formula; system; functional; remark; result
hydroxylated α-Al2O3(0001), with 15.3 bridging OH per nm²; band of the symmetric C-H stretch of CH3 bonded to Al (5 modes per cell) at the reacting site after the step O-SiMe3* + Al2Me6 → O-Al2Me5* + SiMe4 (earlier: SiMe3(NMe2) binds at O-H and loses NMe2 as HNMe2), 1.4 nm² cell; rev-vdW-DF2; "not checked against measurements; the product may have lower forms"; surface-normal component of the infrared intensity per cell 17 km/mol
α-cristobalite SiO2(101) surface with 4.9 single silanol groups per nm²; "band of the bend of OH bonded to Si (mixed with the Si-O stretch of OH bonded to Si; motion of the slab's own bonds; the lower in wavenumber of 2 such; one mode per cell) at the reacting site before the step O-MoCl4* + H2O → O-MoCl3(OH)* + HCl (earlier: MoCl5 binds at O-H and loses Cl as HCl), 1.6 nm² supercell"; rev-vdW-DF2; not checked against measurements; surface-normal component of the infrared intensity per cell 0.4 km/mol
(-111)-oriented monoclinic HfO2 with a bare surface; "band of the symmetric C-H stretch of CH3 bonded to N (the higher in wavenumber of 2 such; 2 modes per cell) at the reacting site after the step SiMe2(NMe2)2 → SiMe2(NMe2)* + NMe2*, 1.3 nm² supercell"; DFT-PBEsol; "not checked against measurements; the product may have lower forms; rough, from few k-points"; in-plane IR intensity per cell (x + y) 39 km/mol
clean p(2×2)-reconstructed Si(100) surface with asymmetric dimers; "band of the N-C stretch of CH2 bonded to C and N (mixed with the C-C stretch of CH3 bonded to C; the lower in wavenumber of 2 such; 2 modes per cell) at the reacting site after the step Hf(NEtMe)4 → Hf(NEtMe)3* + NEtMe*, 1.2 nm² supercell"; DFT-PBEsol; "not checked against measurements; the product may have lower forms; rough, from few k-points"; in-plane IR intensity per cell (x + y) 99 km/mol
(0001) face of beta-Si3N4 carrying 6.0 NH2 sites and 6.0 NH sites per nm²; band of the antisymmetric N-H stretch of weakly hydrogen-bonded NH2 bonded to Si (5 modes per cell) at the reacting site before the step Ru(dmbd)(CO)3 → Ru(dmbd)(CO)2* + CO (dmbd = 2,3-dimethylbutadiene), 1.5 nm² supercell; DFT-PBEsol; "not checked against measurements; rough, from few k-points"; in-plane IR intensity per cell (x + y) 180 km/mol
uncovered (111) face of iridium; band of the symmetric Si-C stretch of CH3 bonded to Si (one mode per cell) at the reacting site after the step SiHMe3 → SiMe3* + H*, 1.0 nm² supercell; r2SCAN+rVV10; "not checked against measurements; the product may have lower forms"; surface-normal component of the infrared intensity per cell 10 km/mol
uncovered (110) face of molybdenum; band of the symmetric C-H stretch of CH3 bonded to three Mo (one mode per cell) at the reacting site before the step Me* → CH2* + H* (earlier: Me is adsorbed alone), 1.1 nm² supercell; rev-vdW-DF2; not checked against measurements; surface-normal component of the infrared intensity per cell 0.3 km/mol
amorphous InGaZnO4 surface with 6.9 OH groups per nm²; band of the O-H stretch of hydrogen-bonded OH bonded to two Zn (one mode per cell) at the reacting site after the step O-H* + WF6 → O-WF5* + HF, 1.2 nm² supercell; rev-vdW-DF2; "not checked against measurements; one small patch, and a learned potential made the glass; the product may have lower forms"; surface-normal component of the infrared intensity per cell 66 km/mol
uncovered (0001) face of ruthenium; band of the symmetric N-C stretch of CH3 bonded to N (one mode per cell) at the reacting site before the step NMe2* + H* → HNMe2 (earlier: HNMe2 dissociates at a bond to H), 1.0 nm² supercell; rev-vdW-DF2; not checked against measurements; surface-normal component of the infrared intensity per cell 5.2 km/mol
hydroxyl-bearing (111) face of Y2O3 (bixbyite structure) with 3.1 OH per nm² in bridging sites; "band of the bend of OH bonded to three Y (the higher in wavenumber of 2 such; 2 modes per cell) at the reacting site before the step O-H* + MoO2Cl2 → O-MoO2Cl* + HCl, 1.9 nm² supercell"; DFT-PBEsol; "not checked against measurements; rough, from few k-points"; in-plane IR intensity per cell (x + y) 190 km/mol
uncovered (111) face of rhodium; "band of the symmetric C-H stretch of CH2 bonded to C and Rh (mixed with the antisymmetric C-H stretch of CH3 bonded to C; symmetric C-H stretch of CH3 bonded to C; one mode per cell) at the reacting site after the step ZnEt2 → ZnEt* + Et*, 1.0 nm² supercell"; r2SCAN+rVV10; "not checked against measurements; the product may have lower forms"; surface-normal component of the infrared intensity per cell 5.1 km/mol
hydroxyl-bearing (111) face of In2O3 (bixbyite structure) with 3.4 OH per nm² in bridging sites; "band of the symmetric Hf-Cl stretch of Cl bonded to Hf (mixed with the antisymmetric In-O stretch of OH bonded to three In; one mode per cell) at the reacting site after the step O-H* + HfCl4 → O-HfCl3* + HCl, 1.8 nm² supercell"; r2SCAN+rVV10; "not checked against measurements; the product may have lower forms; less sure, as it couples to atoms that were held"; surface-normal component of the infrared intensity per cell 11 km/mol